DFT results

| Crystal | Case | Method | Remark | Result |
|---|---|---|---|---|
| reaction IrCp(CO)* → Ir(CO)* + (Cp)* on Ir(211) | - | harmonic transition-state theory on optB88-vdW//rev-vdW-DF2 | the same calculation in rev-vdW-DF2 missed its lab check on barriers; an adsorbate's ring lies on the surface, and has nearly left its metal; the barrier may be far too high, as the top wasn't joined to the reactant; no saddle, as the path falls straight to the products | decadic logarithm of the forward rate coefficient in s⁻¹ at 200 °C 9.5; decadic logarithm of the forward rate coefficient in s⁻¹ at 300 °C 10.1; decadic logarithm of the forward rate coefficient in s⁻¹ at 400 °C 10.6 |
| reaction Rh(EtCp)(cod)* → Rh(cyclo[CH2CH2CHCHCH2CHCHCH])(EtCp)* + H* on Rh(211) precovered with 1.1 (EtCp) per nm² | 1.78 nm² cell, cod: 1,5-cyclooctadiene | harmonic transition-state theory on r2SCAN+rVV10//rev-vdW-DF2 | the same calculation in rev-vdW-DF2 missed its lab check on clean surfaces' barriers; an adsorbate's ring lies on the surface, and has nearly left its metal; the slab's lower magnetic state isn't used; may be too fast, as any rise to the separated fragments isn't counted | decadic logarithm of the forward rate coefficient in s⁻¹ at 200 °C 7.2; decadic logarithm of the forward rate coefficient in s⁻¹ at 300 °C 8.2; decadic logarithm of the forward rate coefficient in s⁻¹ at 400 °C 8.8 |
| reaction Ru(C6H6)(chd)* → Ru(cyclo[CH2CHCHCHCHCH])(C6H6)* + H* on Ru(0001) precovered with 7.5 CO per nm² | 1.59 nm² cell, chd: 1,3-cyclohexadiene | harmonic transition-state theory on optB88-vdW//rev-vdW-DF2 | the same calculation in rev-vdW-DF2 missed its lab check on clean surfaces' barriers; may be too fast, as any rise to the separated fragments isn't counted | decadic logarithm of the forward rate coefficient in s⁻¹ at 200 °C 6.3; decadic logarithm of the forward rate coefficient in s⁻¹ at 300 °C 7.6; decadic logarithm of the forward rate coefficient in s⁻¹ at 400 °C 8.4 |
| dissociation of adsorbed HCHO into adsorbed CH2 and O on (CH3)3CN-precovered Mo(110) (2.9 (CH3)3CN per nm²) | in-plane cell area 1.75 nm² | harmonic transition-state theory on rev-vdW-DF2 | this method missed its lab check on clean surfaces' barriers | decadic logarithm of the forward rate coefficient in s⁻¹ at 200 °C 9.0; decadic logarithm of the forward rate coefficient in s⁻¹ at 300 °C 9.8; decadic logarithm of the forward rate coefficient in s⁻¹ at 400 °C 10.3; common logarithm of the rate constant of the back reaction in s⁻¹ per site, at 300 °C and unit coverages -6.4 |